Calculated properties

crystal, case, theory, remark, height of the +1/-1 charge-state transition level above the valence band maximum of monoclinic HfO2 [eV], depth of the +1/-1 charge transition level (CTL) below the CB edge of monoclinic HfO2 [eV], "ε(+1/-1) − E_VBM, a-SiO2 [eV]", CTL (+1/-1) depth below the a-SiO2 CBM [eV]
interstitial H near the interface of monoclinic HfO2(001) on amorphous SiO2, "4.7 Å into the monoclinic HfO2 from interface 1, bonded to 1 O at charge +1, bonded to 3 Hf at charge -1", DFT-HSE06, one site in one model; this method missed its lab check, 4.04, 1.65, 4.59, 2.88